When the gas-phase abstraction RhH(CO)4 + Cl → Rh(CO)4 + HCl is calculated with transition-state theory with Eckart tunneling on PW6B95-D3(BJ)//ωB97X-D3(BJ) (remark: not checked against measurements; in ωB97M-V at 300 °C it's limited by collisions, so only an upper bound; overstated, as the saddle lies below the reactants), the log10 of the rate constant in cm³ molecule⁻¹ s⁻¹ (100 °C, high-pressure limit) is -9.4, the log10 of the rate constant in cm³ molecule⁻¹ s⁻¹ (200 °C, high-pressure limit) is -9.3, the log10 of the rate constant in cm³ molecule⁻¹ s⁻¹ (300 °C, high-pressure limit) is -9.3 and the log10 of the rate constant in cm³ molecule⁻¹ s⁻¹ (400 °C, high-pressure limit) is -9.3.

We ran transition-state theory with Eckart tunneling on ωB97M-V//ωB97X-D3(BJ) on the gas-phase protolysis Hf(N(CH3)2)4 + CH3CH(CH3)OH → Hf(CH3CH(CH3)O)(N(CH3)2)3 + HN(CH3)2 (remark: this method missed its lab check on rates; overstated, as the saddle lies below the reactants) and found that its log10 of the rate constant in cm³ molecule⁻¹ s⁻¹ (100 °C, high-pressure limit) is -10.1, its log10 of the rate constant in cm³ molecule⁻¹ s⁻¹ (200 °C, high-pressure limit) is -11.3, its log10 of the rate constant in cm³ molecule⁻¹ s⁻¹ (300 °C, high-pressure limit) is -12.2 and its log10 of the rate constant in cm³ molecule⁻¹ s⁻¹ (400 °C, high-pressure limit) is -12.8.

We ran transition-state theory with Eckart tunneling on PW6B95-D3(BJ)//ωB97X-D3(BJ) on Al(CH3)(OH)Cl + H2O → Al(OH)2Cl + CH4 (gas-phase protonolysis) (remark: the same calculation in ωB97M-V missed its lab check on rates) and found that its log10 of the rate constant in cm³ molecule⁻¹ s⁻¹ (100 °C, high-pressure limit) is -13.9, its log10 of the rate constant in cm³ molecule⁻¹ s⁻¹ (200 °C, high-pressure limit) is -13.8, its log10 of the rate constant in cm³ molecule⁻¹ s⁻¹ (300 °C, high-pressure limit) is -13.8 and its log10 of the rate constant in cm³ molecule⁻¹ s⁻¹ (400 °C, high-pressure limit) is -13.7.

When MoO(CH3O)Cl3 + CH3OH → MoO(CH3O)2Cl2 + HCl (gas-phase protonolysis) is calculated with transition-state theory with Eckart tunneling on CCSD(T)//ωB97X-D3(BJ) (remark: the same calculation in ωB97M-V missed its lab check on rates; its basis overbinds saddles with such heavy atoms, so the barrier is probably too low), the log10 of the rate constant in cm³ molecule⁻¹ s⁻¹ (100 °C, high-pressure limit) is -14.9, the log10 of the rate constant in cm³ molecule⁻¹ s⁻¹ (200 °C, high-pressure limit) is -14.8, the log10 of the rate constant in cm³ molecule⁻¹ s⁻¹ (300 °C, high-pressure limit) is -14.7 and the log10 of the rate constant in cm³ molecule⁻¹ s⁻¹ (400 °C, high-pressure limit) is -14.6.

When the gas-phase protolysis WH2Br3 + H2 → WH3Br2 + HBr is calculated with transition-state theory with Eckart tunneling on PBE0-D3(BJ)//ωB97X-D3(BJ) (remark: the same calculation in ωB97M-V missed its lab check on rates; strong spin-orbit coupling is left out), the log10 of the rate constant in cm³ molecule⁻¹ s⁻¹ (100 °C, high-pressure limit) is -26.2, the log10 of the rate constant in cm³ molecule⁻¹ s⁻¹ (200 °C, high-pressure limit) is -23.2, the log10 of the rate constant in cm³ molecule⁻¹ s⁻¹ (300 °C, high-pressure limit) is -21.2 and the log10 of the rate constant in cm³ molecule⁻¹ s⁻¹ (400 °C, high-pressure limit) is -19.8.

We ran transition-state theory with Eckart tunneling on PBE0-D3(BJ)//ωB97X-D3(BJ) on RhCl3 + Si2H6 → RhHCl2 + SiH3SiH2Cl (gas-phase ligand exchange) (remark: not checked against measurements; in ωB97M-V at 300 °C it's limited by collisions, so only an upper bound; a ground state's spin is unsure; needs a change of spin, so may be far slower; overstated, as the saddle lies below the reactants; a path in another spin may be far faster) and found that its log10 of the rate constant in cm³ molecule⁻¹ s⁻¹ (100 °C, triplet path, high-pressure limit) is -9.5, its log10 of the rate constant in cm³ molecule⁻¹ s⁻¹ (200 °C, triplet path, high-pressure limit) is -9.4, its log10 of the rate constant in cm³ molecule⁻¹ s⁻¹ (300 °C, triplet path, high-pressure limit) is -9.4 and its log10 of the rate constant in cm³ molecule⁻¹ s⁻¹ (400 °C, triplet path, high-pressure limit) is -9.4.

When the gas-phase abstraction Co(EtCp)2 + CH3 → Co(cyclo[C(CH2CH2)CHCHCHCH])(EtCp) + CH4 is calculated with transition-state theory with Eckart tunneling on PW6B95-D3(BJ)//ωB97X-D3(BJ) (remark: not checked against measurements), the log10 of the rate constant in cm³ molecule⁻¹ s⁻¹ (100 °C, high-pressure limit) is -18.5, the log10 of the rate constant in cm³ molecule⁻¹ s⁻¹ (200 °C, high-pressure limit) is -17.6, the log10 of the rate constant in cm³ molecule⁻¹ s⁻¹ (300 °C, high-pressure limit) is -16.9 and the log10 of the rate constant in cm³ molecule⁻¹ s⁻¹ (400 °C, high-pressure limit) is -16.4.

We ran transition-state theory with Eckart tunneling on r2SCAN-D4//ωB97X-D3(BJ) (ωB97X-V for some structures) on RuH2(PF3)4 + HCl → RuHCl(PF3)4 + H2 (gas-phase protonolysis) (remark: the same calculation in ωB97M-V missed its lab check on rates) and found that its log10 of the rate constant in cm³ molecule⁻¹ s⁻¹ (100 °C, high-pressure limit) is -34.8, its log10 of the rate constant in cm³ molecule⁻¹ s⁻¹ (200 °C, high-pressure limit) is -30.1, its log10 of the rate constant in cm³ molecule⁻¹ s⁻¹ (300 °C, high-pressure limit) is -27.0 and its log10 of the rate constant in cm³ molecule⁻¹ s⁻¹ (400 °C, high-pressure limit) is -24.8.